Crystal, Space group, System, Theory, Remark, Surface energy [J/m2], experiment
Al2LiRh(110) slab, "Fm-3m, no. 225", -, r²SCAN+rVV10, -, 1.61, -
Ce2AsSe, P4/mmm, (110) surface, r²SCAN+rVV10, -, 0.85, -
BiSi31(110) slab, "I-43m, no. 217", -, r²SCAN, -, 1.44, -
diamond cubic silicon(111) slab, -, -, r²SCAN, -, 1.77, "surface energy = 1.2 J/m² (single crystal, (111) face, at low temperature, cleavage)"
Mg2Si2Y(110) slab, "P4/mmm, no. 123", -, r²SCAN, -, 1.04, -
Si31Ti(110) slab, "I-43m, no. 217", -, r²SCAN, perhaps lowered by a distortion, 1.51, -
CaRhSn2(021) slab, "Cmcm, no. 63", -, r²SCAN+rVV10, -, 1.00, -
Sr2AgO2Cl, R-3m, (10-17) surface, r²SCAN+rVV10, -, 0.73, -
B3Os2(10-11) slab, "P63/mmc, no. 194", -, r²SCAN+rVV10, -, 3.37, -
GaGeHSr(01-12) slab, "P3m1, no. 156", -, r²SCAN+rVV10, may be polar, 1.04, -
NbSi31(110) slab, "I-43m, no. 217", -, r²SCAN, -, 1.51, -
cubic antiperovskite Ba3OSn(110) slab, -, another cut, r²SCAN+rVV10, -, 0.99, -